At the r2SCAN+rVV10 level, the (001) surface of FeTeO3F (P21/c) (12.3 Å film) (remark: not the ground state) shows an ionization potential (IP) of 5.9 eV.